An O atom (bonded to 1 In and 3 Zn; 2.75 Å from the defect) at an O vacancy holding two H (charge 0; as two H on metals; the missing O was bonded to 1 Ga and 2 Zn; nearest metals Ga at 1.8 Å, Zn at 2.0 Å, Zn at 2.8 Å, In at 2.9 Å and Ga at 3.7 Å) in amorphous InGaZnO4 of low density (4.75 g/cm³) was studied in DFT (r2SCAN) (remark: not checked against measurements; a learned potential made the glass; with the core hole its sign may differ), where its O 1s BE shift (initial state only) vs. mean O BE of the defect-free film equals 0.06 eV and its O 1s binding energy shift in the initial-state approximation, relative to the same atom without the defect equals 0.03 eV.